Computed values

ωB97M-V//ωB97X-D3(BJ) run on gaseous SeCl(OtBu), name: (tert-butoxo)chloroselenium finished: Se 4p character of the added electron's orbital in the geometry-optimised anion = 80 %, Cl 3p character of the added electron's orbital in the geometry-optimised anion = 12 %, O 2p character of the added electron's orbital in the geometry-optimised anion = 5 %, root-mean-square radius of the excess electron's orbital at the optimized anion geometry = 1.7 Å